| formula | case | method | remark | result |
|---|---|---|---|---|
| the reaction CH3CH(CH3)CH(CH3)CH3* → CH3CH(CH3)C(CH3)CH3* + H* on Al-terminated RuAl(100) | - | harmonic transition-state theory on RPBE//rev-vdW-DF2 | - | log10 of the backward rate constant in s⁻¹ (300 °C, per site at unit coverages) -0.1; log10 of the reaction probability per collision from the gas (300 °C) -23.7 |
| HCOOH* + F* → HCOO* + HF* on Mo(110) predosed to 10.7 F per nm² | in-plane cell area 1.12 nm² | harmonic transition-state theory on optB88-vdW//rev-vdW-DF2 | the same calculation in rev-vdW-DF2 missed its lab check on clean surfaces' barriers; an adsorbed state may be short-lived; the layer rearranges into a higher form than its reference, and a lower one may exist; the layer has a lower arrangement that the search missed | log10 of the backward rate constant in s⁻¹ (300 °C, per site at unit coverages) 10.1 |